At the r²SCAN + SOC + Boltzmann transport with a constant mean free path level, TlLi$_2$ (Cmcm) (DFT-r2SCAN optimised structure, a$_0$ < c$_0$ < b$_0$) (remark: the same calculation in r2SCAN missed its lab check) shows an ordinary low-field Hall coefficient R$_H$ for B ∥ a at 295 K (negative for electrons) of -0.536 ×10⁻¹⁰ m³/C, an ordinary Hall coefficient R$_0$ at 295 K in a weak field parallel to b (negative for electron-like carriers) of 1.14 ×10⁻¹⁰ m³/C, a R$_H$ (ordinary, B → 0, B ∥ c, T = 295 K, negative if electron-like) of 2.31 ×10⁻¹⁰ m³/C and an orientationally averaged weak-field ordinary Hall coefficient at 295 K of 0.970 ×10⁻¹⁰ m³/C.

At the rev-vdW-DF2 level, CCHCC adsorbed on the W(110) surface shows a shortest adsorbate-to-substrate C–W bond distance of 2.06 angstrom, a max. C-C bond length (adsorbate) of 1.46 angstrom and a length of the C–H bond in the adsorbed state of 1.10 angstrom.

According to PBEsol on HSE06 geometries, C$_\text{i}$ in beta-SiC (3C polytype, charge +1, spin 1/2, about D2 symmetry, nucleus: Si with 4 C at 1.83 to 1.87 Å, 1.83 Å from the atom with the most spin, mean of 4 alike) (remark: the isotropic part lacks core polarization) has a Fermi-contact hyperfine coupling a for silicon-29 of -54.4 MHz and an A$_{dip}$(²⁹Si) (A∥ = A$_{iso}$ + 2A_dip) of -5.50 MHz.

According to detailed balance with unit sticking on r²SCAN+rVV10//rev-vdW-DF2, SiF3CH3 adsorbed on Si-terminated PtSi(011) (axes b < a < c) (remark: the same calculation in rev-vdW-DF2 missed its lab check on binding energies) has a log10(k$_d$/s⁻¹) for desorption at 200 °C of 12.3, a log10(k$_d$/s⁻¹) for desorption at 300 °C of 12.8 and a log10(k$_d$/s⁻¹) for desorption at 400 °C of 13.0.

According to ωB97M-V/SMD//B3LYP-D4, the aqueous cleavage of the Si-O bond of Si(CH3)2F-OSiH3 (a cluster model of a low-k organosilicate) by F⁻ (3 further explicit waters, etchant at 1 mol/L, associative path) (remark: this method missed its lab check; the change with temperature is unreliable) has a free energy of activation ΔG$_{act}$ (80 °C, max. rise from reactants or any prior minimum) of 82.9 kJ mol⁻¹ and a decadic logarithm of the Eyring–Polanyi rate per bond in s⁻¹ at 80 °C with etchant at 1 mol dm⁻³ of 0.6.

According to harmonic transition-state theory on rev-vdW-DF2, the reaction Al(Me-amd)(C2H5)* → Al(Me-amd)* + C2H5* on Al-terminated θ-CuAl2(001) (Me-amd: N,N'-dimethylacetamidinate) (remark: this method missed its lab check on barriers) has a log10 of the rate constant of the forward reaction in s⁻¹ at 200 °C of 4.8, a log10 of the rate constant of the forward reaction in s⁻¹ at 300 °C of 6.1, a log10 of the rate constant of the forward reaction in s⁻¹ at 400 °C of 7.0 and a log10 of the reverse rate constant in s⁻¹ at 300 °C, per site at unit coverages of 8.1.

According to HSE06, a vacancy of Al in α-Al2O3 (R-3c) (charge +1, spin 1, about C1 symmetry, nucleus: O with 4 Al at 1.86 to 2.07 Å, 2.28 Å from the atom with the most spin) (remark: the state is in doubt) has a principal component of A(¹⁷O) with the smallest absolute value of -5.19 MHz, a ¹⁷O principal hyperfine coupling constant (middle by magnitude) of -5.31 MHz, a ¹⁷O HFC principal value A$_{ii}$ (greatest in magnitude) of -44.1 MHz and a core-polarization contribution to the ¹⁷O isotropic hyperfine coupling constant of 10.6 MHz.

At the r²SCAN + T-matrix and Boltzmann transport level, C$_\text{N}$ in wurtzite AlN (q = -1, defect density 1×10²⁰ cm⁻³, without phonon-carrier scattering, orientational average) (remark: this method missed its lab check on dopants that give free carriers; the defect's scattering is probably a little low; the change in the bonds probably reaches beyond the atoms calculated) shows a lattice thermal conductivity κ$_L$ at 200 K of 582 W/m-K, a lattice thermal conductivity κ$_L$ at 400 K of 203 W/m-K and a lattice thermal conductivity κ$_L$ at 600 K of 123 W/m-K.